{"compound": "extra O atom at an interstitial site near the amorphous ZrO2/amorphous Al2O3 interface", "system": "2.7 Å into the amorphous Al2O3 from interface 1, bonded to 1 Al + 1 O at charge +2, bonded to 2 Al + 1 Zr at charge -2", "method": "HISS", "remark": "one site in one model; shallow levels aren't counted; its depth differs with its charge", "thermodynamically stable charge state with EF at the valence band maximum of amorphous ZrO2 [e]": 2, "charge state of lowest formation energy at the conduction band minimum of amorphous ZrO2 [e]": -2}